Calculated properties

## a Si vacancy near the interface of SiO2 on 4H-SiC(1-100), 1.0 Å into the 4H-SiC from interface 1, at a site bonded to 3 C + 1 O
HISS results
remark: one site in one model; one charge is only metastable; includes a wider rearrangement of the stack; its rebonding leaves an atom further out short of a bond; not converged with the cell's size; the same calculation in HSE06 missed its lab check
defect level (-2/-3) above EV of 4H-SiC: 4.08 eV
defect level (-3/-4) above EV of 4H-SiC: 3.85 eV